DFT results

| Compound | Symmetry | Functional | Remark | Calculated band gap on the k-point mesh, which may exceed the true gap (0 if below 0.1 eV) [eV] |
|---|---|---|---|---|
| AgFe2Co3O8 | R3m | PBE+U | - | 0.93 |
| Rb3NiSb4 | Cmcm | PBE | - | 0.00 |
| PrCoGa3 | C2/m | PBE | 4f levels left out | 0.00 |
| LuCo4P4 | P42/nmc | PBE | - | 0.00 |
| Mo6Ni11C5 | C2/m | PBE | - | 0.00 |
| thortveitite-type Ni2As2O7 | - | PBE+U | - | 2.63 |
| NaFeCrF6 | P1 | r²SCAN | - | 0.57 |
| SrScFeO4 | P212121 | PBE+U | - | 2.94 |
| SrCoF4 | I4/mcm | r²SCAN | - | 1.79 |
| Ca2FeAl2O6 | P1 | r²SCAN | - | 0.00 |
| Mn4Al13Ge4 | F-43m | PBE | - | 0.00 |
| FeNiP4 | P4/mmm | PBE | - | 0.00 |
| Eu6Pd6Si17 | I-42m | PBE+U | - | 0.00 |
| ZrCr4P2 | P42/mnm | PBE | - | 0.00 |
| EuPt5Bi | R-3 | PBE+U | - | 0.00 |
| V3Al2B | P4132 | PBE | - | 0.00 |